Calculated properties

Mo₂SiO₆ in C2/m, #12 / r2SCAN meta-GGA / density ρ 5.23 g/cm3 / E_compound − E_competing phases 352 meV per atom / E_coh per atom 5.73 eV atom⁻¹ / DOS(E_F) 0.17 per eV per atom
Mg₇Mn₅V₄O₁₆ (magnesium manganese vanadium oxide) in P4mm, #99 / r2SCAN+U / density ρ 4.67 g/cm3 / E_compound − E_competing phases 52 meV per atom
YNbPd₂Se₅ (yttrium niobium palladium selenide) in C2, #5 / r2SCAN+rVV10 / density ρ 6.48 g/cm3 / E_compound − E_competing phases 85 meV per atom / E_coh per atom 4.73 eV atom⁻¹ / DOS(E_F) 0.30 per eV per atom
Bi₂Co₂O₅ (bismuth cobalt oxide) in I4/mmm, #139 / r2SCAN+U+rVV10 / density ρ 8.03 g/cm3 / E_compound − E_competing phases 229 meV per atom
SrYSnSb3 in R-3m / r2SCAN meta-GGA / density ρ 5.63 g/cm3 / E_compound − E_competing phases 30 meV per atom / E_coh per atom 3.65 eV atom⁻¹ / DOS(E_F) 0.21 per eV per atom
Ba₂Sr₂BeO₅ (barium strontium beryllium oxide) in Immm, #71 / r2SCAN meta-GGA / density ρ 5.46 g/cm3 / E_compound − E_competing phases 76 meV per atom / E_coh per atom 5.41 eV atom⁻¹
TbCoIn₂ intermetallic in Pmma, #51 / r2SCAN meta-GGA / density ρ 8.66 g/cm3 / E_compound − E_competing phases 79 meV per atom / DOS(E_F) 0.54 per eV per atom
NbNi₃P₃ (niobium nickel phosphide) in P6₃/mmc, #194 / r2SCAN+rVV10 / density ρ 6.60 g/cm3 / E_compound − E_competing phases 169 meV per atom / E_coh per atom 5.13 eV atom⁻¹ / DOS(E_F) 0.43 per eV per atom
Ti₃SiC in Pnma, #62, no spin / r2SCAN meta-GGA / density ρ 4.54 g/cm3 / E_coh per atom 6.14 eV atom⁻¹ / DOS(E_F) 0.54 per eV per atom
SrCuMn₂O₅ (strontium copper manganese oxide) in Pnma, #62 / r2SCAN+U / density ρ 5.45 g/cm3 / E_compound − E_competing phases 40 meV per atom
RuVO₅ (ruthenium vanadium oxide) in C2/c, #15 / r2SCAN+rVV10 / density ρ 4.00 g/cm3 / E_compound − E_competing phases 57 meV per atom / E_coh per atom 5.43 eV atom⁻¹
PbAl₂O₄ (lead aluminum oxide) in Ama2, #40 / r2SCAN meta-GGA / density ρ 5.42 g/cm3 / E_compound − E_competing phases 6 meV per atom / E_coh per atom 5.77 eV atom⁻¹ [experiment: PbAl2O4 (P21): density 5640 kg/m³, or 5.64 g/cm³]
Mn₂VF₆ (manganese vanadium fluoride) in P-31m, #162 / r2SCAN+U / density ρ 4.02 g/cm3 / E_compound − E_competing phases 38 meV per atom
Hf3Au4In5 in P-43m / r2SCAN meta-GGA / density ρ 11.65 g/cm3 / E_compound − E_competing phases 61 meV per atom / E_coh per atom 4.14 eV atom⁻¹ / DOS(E_F) 0.46 per eV per atom
YFe₂Al₂C (yttrium iron aluminum carbide) in P4/mmm, #123 / DFT (PBEsol) / density ρ 5.52 g/cm3 / E_compound − E_competing phases 38 meV per atom / DOS(E_F) 0.49 per eV per atom
LuYMnAl₃ intermetallic in P6₃mc, #186 / r2SCAN meta-GGA / density ρ 5.67 g/cm3 / E_compound − E_competing phases 5 meV per atom / E_coh per atom 4.24 eV atom⁻¹ / DOS(E_F) 0.56 per eV per atom